First-principles data

When the (110) facet of L10 iron platinum (11.4 Å thick film) is calculated with EAM (force field), the surface energy is 2.68 J/m2. We ran PBE on the (110) facet of MnRh (space group Pm-3m, cubic) (12.7 Å thick film) (remark: doubtful: it includes the strain energy of another functional's geometry) and found that its surface energy is 1.91 J/m2. When the (10-10) surface of wurtzite AlN (space group P63mc) (8.1 Å film) is calculated with PBEsol+D3(BJ) (remark: doubtful: it includes the strain energy of another functional's geometry), the surface energy is 2.76 J/m2. We ran PBEsol on the (10-10) facet of PtCu5 (space group P-3m1, trigonal) (6.8 Å thick film) and found that its surface energy is 1.85 J/m2. We ran SevenNet-0 (machine-learned potential) on the (100) facet of Ni2GaBi (space group Pmn21, orthorhombic) (4.0 Å thick film) and found that its surface energy is 0.97 J/m2. We ran r2SCAN on the (100) facet of tetragonal rutile tin dioxide (11.9 Å thick film) (remark: doubtful: it includes the strain energy of another functional's geometry) and found that its surface energy is 1.52 J/m2. When the (100) facet of epsilon-Cu3Sn (space group Pmmn, orthorhombic) (6.4 Å thick film) is calculated with PET-OMat-S (machine-learned potential), the surface energy is 0.96 J/m2. We ran r2SCAN on the (010) facet of PtNiGeSi (space group P21/m, monoclinic) (3.6 Å thick film) (remark: doubtful: it includes the strain energy of another functional's geometry) and found that its surface energy is 1.11 J/m2.